Simulation summary

- InS [C2/m, #12], +3% biaxial strain in the (010) plane, other dimensions held: CHGNet 0.3.0+D3(BJ) (machine-learned potential) (remark: doubtful: it relaxed to a cell whose proportions differ from the given one's by over 8%) E_strained − E_unstrained 2.353 meV per atom, average in-plane stress (tensile positive) 0.578 GPa